The band of the O-H stretch of OH bonded to Si (one mode per cell) at the reacting site before the step O-SiMe3* + MoO2Cl2 → O-MoO2Cl* + SiMe3Cl (earlier: SiMe3(NMe2) binds at O-H and loses NMe2 as HNMe2) on α-cristobalite SiO2(101) with 4.9 single silanols per nm² (1.6 nm² cell) was studied in GGA-PBEsol (remark: not checked against measurements; rough, from few k-points), where its infrared intensity (per cell, summed over both in-plane directions) equals 250 km/mol.